OsMo2Te4 (P-1); DFT (r2SCAN); hole mass (harmonic mean over directions) 0.562 m_e
SnOsNbLi (F-43m); DFT-PBEsol; hole mass (harmonic mean over directions) 0.486 m_e; shear modulus (Hill average) 80.38 GPa; Young's modulus (Hill average) 210.0 GPa; elastic constant C11 252.4 GPa; elastic constant C12 144.5 GPa
CaTlBr3 (P21/m), sheet, 1 layer; DFT (r2SCAN); hole mass (harmonic mean over directions) 8.677 m_e
CdK2GeSeS3 (Cm); PBEsol+D3(BJ) (remark: doubtful); hole mass (harmonic mean over directions) 0.805 m_e
CoSb2O3Br2 (P-1); rVV10 (remark: not the ground state; doubtful); hole mass (harmonic mean over directions) 3.241 m_e
GaIn2P2As (Cm); DFT-PBEsol; hole mass (harmonic mean over directions) 0.084 m_e; shear modulus (Hill average) 35.18 GPa; Young's modulus (Hill average) 89.92 GPa; Poisson's ratio (Hill average) 0.278; Vickers hardness (empirical estimate) 5.312 GPa
La3ScH4I8 (Imm2); r²SCAN+D3(BJ); hole mass (harmonic mean over directions) 1.965 m_e; energy of mixing from LaHI2 and ScHI2 in the P63/mmc structure 25.77 meV/atom
CsMgZn3As3 (Pmm2); hybrid DFT (HSE06); hole mass (harmonic mean over directions) 0.317 m_e
Pt2SnSe6 (P-31m), sheet, 2 layers; DFT (LDA); hole mass (harmonic mean over directions) 0.947 m_e
Sn3ZrS7Se (Pm), sheet, 2 layers; GLLB-SC; hole mass (harmonic mean over directions) 0.363 m_e
Al2S2Se (C2/m), sheet, 4 layers; rVV10; hole mass (harmonic mean over directions) 0.408 m_e
MnS6F2 (C2/m); r²SCAN+rVV10 (remark: not the ground state; doubtful); hole mass (harmonic mean over directions) 3.202 m_e
SbAsN2O2 (P1); DFT-PBEsol; hole mass (harmonic mean over directions) 2.070 m_e; shear modulus (Hill average) 14.59 GPa; Young's modulus (Hill average) 37.25 GPa; energy of mixing from SbNO and AsNO in the Cc structure -9.392 meV/atom; Poisson's ratio (Hill average) 0.276; longitudinal speed of sound in a polycrystal 3.403 km/s
HgMg2Se3 (Cc); DFT (LDA); hole mass (harmonic mean over directions) 0.330 m_e
Na3LaCl6 (R-3); mBEEF; hole mass (harmonic mean over directions) 3.503 m_e
ZnHg2S3 (Cmc21); rMS-RPBEl; hole mass (harmonic mean over directions) 0.190 m_e
Ca6Si2SO (C2/m); HSEsol; hole mass (harmonic mean over directions) 0.241 m_e
Pd2Cs4Te3Se (Pm); r²SCAN+D3(BJ) (remark: doubtful); hole mass (harmonic mean over directions) 2.267 m_e
Ag6AsPSe8 (Pm); DFT (r2SCAN); hole mass (harmonic mean over directions) 1.048 m_e; shear modulus (Hill average) 11.80 GPa; Young's modulus (Hill average) 32.25 GPa; energy of mixing from Ag3PSe4 and Ag3AsSe4 in the Pmn21 structure 0.756 meV/atom; Poisson's ratio (Hill average) 0.366; longitudinal speed of sound in a polycrystal 3.107 km/s
Mg3SSe2 (Cc); TASK (remark: doubtful); hole mass (harmonic mean over directions) 0.934 m_e
Ac4Cd4AsP3O4 (I4mm); DFT (r2SCAN); hole mass (harmonic mean over directions) 0.366 m_e; energy of mixing from AcCdPO and AcCdAsO in the P4/nmm structure 0.976 meV/atom
Sn4GeS4Se6 (Cm); r²SCAN+D3(BJ); hole mass (harmonic mean over directions) 0.511 m_e
Bi2Sb4Se3Te6 (Cm), sheet, 1 layer; r²SCAN+D3(BJ) (remark: doubtful); hole mass (harmonic mean over directions) 0.443 m_e
SnRhZrLi (F-43m); DFT (r2SCAN) (remark: doubtful); hole mass (harmonic mean over directions) 0.902 m_e
Ti2N2O (Cmc21); DFT-PBEsol (remark: doubtful); hole mass (harmonic mean over directions) 1.923 m_e
Be3SeS2 (C2/m); rev-vdW-DF2; hole mass (harmonic mean over directions) 0.778 m_e; shear modulus (Hill average) 21.67 GPa; Young's modulus (Hill average) 54.97 GPa; highest zone-centre vibration of the computed cell 603.1 cm⁻¹; energy of mixing from BeSe and BeS in the P-3m1 structure 3.219 meV/atom; Poisson's ratio (Hill average) 0.268
Zr4I4BrCl3 (P1); r²SCAN+D3(BJ)-ATM; hole mass (harmonic mean over directions) 1.115 m_e; energy of mixing from ZrICl and ZrIBr in the Cm structure 1.291 meV/atom
TeAsCl (P63mc); DFT (LDA); hole mass (harmonic mean over directions) 0.678 m_e
CsPbCl2Br (P4/mbm); DFT (r2SCAN); hole mass (harmonic mean over directions) 0.272 m_e
Zn2Mg2Se3Te (Cm); r²SCAN+D3(BJ); hole mass (harmonic mean over directions) 0.388 m_e
HgCaSrP2 (Cmc21); DFT (r2SCAN); hole mass (harmonic mean over directions) 0.250 m_e
B4AsP3 (P-43m); MGGAC; hole mass (harmonic mean over directions) 0.276 m_e; median energy of the optical transitions 6.850 eV